Calculated properties

## V8Ge2C3N3 (P-3m1)
r2SCAN meta-GGA results
main component V_zz of the EFG tensor at Ge: -19.9 ×10²¹ V/m²
η of the EFG at Ge: 0.08
absolute value of the nuclear quadrupole coupling constant of germanium: 94.2 MHz
highest NQR transition frequency for Ge: 15.7 MHz

## Fe1 Nb1 Ni1 Rh1 (Pmmm, orthorhombic)
r2SCAN meta-GGA results
main component V_zz of the EFG tensor at Ni: -1.37 ×10²¹ V/m²
η of the EFG at Ni: 0.29
absolute value of the nuclear quadrupole coupling constant of nickel: 5.38 MHz
highest NQR transition frequency for Ni: 2.73 MHz
main component V_zz of the EFG tensor at Rh: -4.49 ×10²¹ V/m²
η of the EFG at Rh: 0.56

## SrAg2Al5 (Immm)
r2SCAN meta-GGA results
main component V_zz of the EFG tensor at Sr: 4.01 ×10²¹ V/m²
η of the EFG at Sr: 0.30
absolute value of the nuclear quadrupole coupling constant of strontium: 29.6 MHz
highest NQR transition frequency for Sr: 4.89 MHz
main component V_zz of the EFG tensor at Ag: 1.41 ×10²¹ V/m²
η of the EFG at Ag: 0.52

## Ag2 La1 Zn5 (Immm, orthorhombic)
r2SCAN meta-GGA results
main component V_zz of the EFG tensor at La: -11.0 ×10²¹ V/m²
η of the EFG at La: 0.30
absolute value of the nuclear quadrupole coupling constant of lanthanum: 54.5 MHz
highest NQR transition frequency for La: 11.6 MHz
main component V_zz of the EFG tensor at Ag: -5.22 ×10²¹ V/m²
η of the EFG at Ag: 0.07